DFT results

We ran LAK on MoRu$_5$ in P$\bar{6}$2m, no. 189 and found that its average volume per atom is 14.4 Å^3/atom.
When Al$_4$AuGaSc in P4/mmm, no. 123 is calculated with DFT (PBEsol), the incompressibility is 91 GPa.
When VRh2Cu in Ama2 is calculated with DFT (PBEsol), the Debye temperature from elastic constants is 438.9 K.
When Hf3TaC2N2 in P4/mmm (on the lattice of Hf3ZrC2N2) is calculated with DFT (PBEsol), the D(E) averaged from about 0.2 eV below to about 0.2 eV above E$_F$ is 0.299 states/eV per atom.
When CdMg$_2$S$_4$Zn in R3m, no. 160 is calculated with sX-LDA, the computed lowest direct bandgap is 2.025 eV.
When ordered W$_{0.5}$Mo$_{0.5}$Ru in P4/mmm, no. 123 is calculated with PET-OMAD-S (machine-learned potential), the Hill shear modulus is 106.0 GPa, the aggregate Young's modulus Y (VRH) is 284.6 GPa, the C11 is 498.0 GPa, the C12 is 142.7 GPa, the C13 is 257.8 GPa and the C33 is 401.6 GPa.
We ran MACE-MPA-0 (machine-learned potential) on Ge$_2$MoSi$_4$Ti$_2$ in C222, no. 21 and found that its lowest Γ-point phonon frequency excluding acoustic modes (imaginary reported as negative) is 150.8 1/cm.
When BeCd$_6$S$_7$ in R3m, no. 160 is calculated with DFT (PBEsol), the C13 is 47.52 GPa, the C33 is 115.4 GPa, the C44 is 16.13 GPa, the Poisson's ratio from the Hill-averaged bulk and shear moduli is 0.381, the longitudinal acoustic velocity (polycrystalline average) is 4.282 km s⁻¹ and the v$_t$ (polycrystal) is 1.878 km s⁻¹.
When Ga3AlSbAs3 in Pmm2 is calculated with GFN1-xTB (tight binding), the incompressibility is 59 GPa.
We ran DFT (r2SCAN) on Mo$_4$Nb$_3$Ru$_2$ in P$\bar{3}$m1, no. 164 and found that its theoretical density is 10.06 g/cm³, its average nearest-neighbor distance is 2.717 Å, its cell parameter a is 4.485 Å, its c is 8.189 Å and its mean Ru-site bond distance (CN = 14) is 2.921 Å.
When Zn4SSe2Te in Amm2 is calculated with DFT (r2SCAN), the average volume per atom is 23.3 Å^3/atom.
When CTiW in Cm, no. 8 is calculated with PET-OMAD-S (machine-learned potential), the Hill shear modulus is 126.5 GPa, the aggregate Young's modulus Y (VRH) is 324.6 GPa, the Poisson's ratio from the Hill-averaged bulk and shear moduli is 0.282, the longitudinal acoustic velocity (polycrystalline average) is 6.185 km s⁻¹, the v$_t$ (polycrystal) is 3.406 km s⁻¹ and the Debye temperature from elastic constants is 488.7 K.
When Mg$_4$SSe$_2$Te in Amm2, no. 38 is calculated with hybrid DFT (HSE06), the average volume per atom is 27.1 Å^3/atom.
When As$_2$Hg in Pna2$_1$, no. 33 is calculated with AM05, the average volume per atom is 27.4 Å^3/atom.
We ran DFT (PBEsol) on Ca$_2$CdO$_6$Se in R3, no. 146 (at the lattice parameters of Ca$_2$CdTeO$_6$) (remark: without LO-TO splitting) and found that its ω$_{max}$(Γ) is 612 1/cm.
We ran PBEsol+D3 on BeS in P4/nmm, no. 129 (at the lattice parameters of BeSe) and found that its computed lowest direct bandgap is 3.451 eV.
When GaInTe in P3m1, no. 156 (-1% uniaxial strain parallel to [0001]) is calculated with DFT (PBEsol), the average volume per atom is 26.3 Å^3/atom.
When KNa$_2$RbSe$_2$ in P4mm, no. 99 is calculated with hybrid DFT (HSE06), the electron band mass is 0.26 m0.
When Ag$_2$HgSSnTe$_3$ in Cm, no. 8 (at 2 GPa) is calculated with DFT (r2SCAN) (remark: without LO-TO splitting), the ω$_{max}$(Γ) is 319 1/cm.
When Au$_3$Cs$_3$P$_2$ in R$\bar{3}$m, no. 166 is calculated with DFT (PBEsol), the electron band mass is 0.44 m0.
We ran SevenNet-0 (machine-learned potential) on RbTl2CO3F in P21/m and found that its frequency of the highest optical mode at Γ in the computed cell is 1374 1/cm.
When LiNi$_2$P$_2$ in I4/mmm, no. 139 (+4.5% biaxial strain in (001), no Poisson relaxation) is calculated with hybrid DFT (HSE06) (remark: without LO-TO splitting), the ω$_{max}$(Γ) is 415 1/cm.
When CuHgSe$_2$ in P3m1, no. 156 is calculated with PET-OMAD-S (machine-learned potential) (remark: without LO-TO splitting), the ω$_{max}$(Γ) is 202 1/cm.
We ran DFT (r2SCAN) on AgTeO3 in P21/m (remark: without LO-TO splitting) and found that its ω$_{max}$(Γ) is 760 1/cm.